Calculated properties

PBEsol ΔSCF on r²SCAN+rVV10 geometries predicts that a surface Mg atom (bonded to 5 O; 2.2 Å below the adsorbate-free surface's top heavy atom) beside intact adsorbed SiHCl3 on bare MgO(100) surface (surface coverage 0.71 nm⁻²) (remark: its lab check passed, but had no case like this; its calibration, in a metal, may not carry over; a bond of the surface opens) has a core-level Mg 2p3/2 binding energy (from the vacuum level of the adsorbate-free surface, calibrated to one measured line) of 53.46 eV.